Calculations on tetragonal Mo<sub>4</sub>Cr in No. 87 with DFT-r2SCAN yield a lowest optical-branch frequency at the BZ center (negative for an imaginary mode) of 166.9 1/cm.

With DFT-PBEsol, we obtain for trigonal MgYIr<sub>2</sub>Ga<sub>2</sub> in No. 164 (-1% equibiaxial strain in (0001)) a lowest optical-branch frequency at the BZ center (negative for an imaginary mode) of 72.41 1/cm.

Calculations on cubic MgIn<sub>2</sub>ZnF<sub>6</sub> in No. 225 with GAM yield a lowest optical-branch frequency at the BZ center (negative for an imaginary mode) of 54.11 1/cm, an average ε<sub>∞</sub> of 3.477, a static refractive index n(0) averaged over directions of 1.865 and a birefringence (n<sub>e</sub> − n<sub>o</sub>) of 0.000.

With MACE-MPA-0 (machine-learned potential), we obtain for Ca2O2Cl3 in C2/m (-1% uniaxial strain along [100]) (remark: doubtful: it relaxed to a cell whose proportions differ from the given one's by over 8%) a lowest optical-branch frequency at the BZ center (negative for an imaginary mode) of 80.61 1/cm.

With DFT-PBEsol, we obtain for cubic NiSi<sub>2</sub> in No. 225 (+2.25% equibiaxial strain in (110)) a lowest optical-branch frequency at the BZ center (negative for an imaginary mode) of 277.3 1/cm.

With DFT (LDA), we obtain for rhombohedral In<sub>2</sub>GaB<sub>6</sub> in No. 166 a lowest optical-branch frequency at the BZ center (negative for an imaginary mode) of -47.51 1/cm.

Calculations on rhombohedral CdAlSbSe in No. 160 with DFT-HSE06 yield a lowest optical-branch frequency at the BZ center (negative for an imaginary mode) of 46.04 1/cm.

Calculations on BaCa2O3 in Immm (on the lattice of BaSr2O3) with DFT-PBEsol yield a lowest optical-branch frequency at the BZ center (negative for an imaginary mode) of -155.2 1/cm.

Calculations on Ir3PtSn8 in Pm-3m with DFT-PBEsol yield a lowest optical-branch frequency at the BZ center (negative for an imaginary mode) of 81.56 1/cm.

With DFT (LDA), we obtain for trigonal Cu<sub>2</sub>ThSb<sub>2</sub> in No. 164 a lowest optical-branch frequency at the BZ center (negative for an imaginary mode) of 43.16 1/cm.

With DFT-r2SCAN, we obtain for InAlBi2 in P-4m2 a lowest optical-branch frequency at the BZ center (negative for an imaginary mode) of 24.97 1/cm.

Calculations on cubic Pt<sub>6</sub>AuBi in No. 225 with HISS yield a lowest optical-branch frequency at the BZ center (negative for an imaginary mode) of 57.22 1/cm.

With DFT-PBEsol, we obtain for trigonal SrMg<sub>2</sub>P<sub>2</sub> in No. 164 a lowest optical-branch frequency at the BZ center (negative for an imaginary mode) of 130.4 1/cm, an average κ<sub>L</sub> at room temperature of 6.839 W/(m·K), a phonon thermal conductivity perpendicular to the c-axis at room temperature of 7.256 W/(m·K), a κ<sub>L</sub>,c(300 K) of 6.003 W/(m·K) and a directionally averaged lattice thermal conductivity at room temperature without isotope scattering of 6.924 W/(m·K).

Calculations on HfAgZnIn in P4mm with DFT-r2SCAN yield a lowest optical-branch frequency at the BZ center (negative for an imaginary mode) of 77.31 1/cm.

With DFT-PBEsol, we obtain for cubic MgNiCuZn in No. 216 (external pressure of 2.5 GPa) a lowest optical-branch frequency at the BZ center (negative for an imaginary mode) of 146.1 1/cm.

Calculations on cubic HfNi<sub>3</sub> in No. 221 with DFT-HSE06 yield a lowest optical-branch frequency at the BZ center (negative for an imaginary mode) of 142.2 1/cm.

Calculations on RbNaAuSb in Ama2 with PET-OMAD-S (machine-learned potential) yield a lowest optical-branch frequency at the BZ center (negative for an imaginary mode) of 27.54 1/cm.

Calculations on tetragonal Ti<sub>2</sub>CuSn in No. 123 with DFT-HSE06 yield a lowest optical-branch frequency at the BZ center (negative for an imaginary mode) of 118.8 1/cm.

With MACE-MPA-0 (machine-learned potential), we obtain for PdAl2 in Fm-3m a lowest optical-branch frequency at the BZ center (negative for an imaginary mode) of 224.5 1/cm.

Calculations on orthorhombic Cd<sub>4</sub>SSe<sub>2</sub>Te in No. 25 with Stillinger-Weber (force field) yield a lowest optical-branch frequency at the BZ center (negative for an imaginary mode) of 60.38 1/cm.

With DFT-r2SCAN, we obtain for NaAg2AlCl6 in R3 a lowest optical-branch frequency at the BZ center (negative for an imaginary mode) of 34.08 1/cm.

Calculations on tetragonal BaMgIn<sub>3</sub> in No. 119 (+0.5% equibiaxial strain in (001)) with DFT-PBEsol yield a lowest optical-branch frequency at the BZ center (negative for an imaginary mode) of 44.76 1/cm.

With optB88-vdW, we obtain for rocksalt GaTe in No. 225 (under biaxial strain of +2.25% in the (001) plane, other dimensions fixed) a lowest optical-branch frequency at the BZ center (negative for an imaginary mode) of 35.10 1/cm.

Calculations on tetragonal Y<sub>3</sub>Fe<sub>2</sub>In in No. 123 with DFT-PBEsol yield a lowest optical-branch frequency at the BZ center (negative for an imaginary mode) of 58.33 1/cm.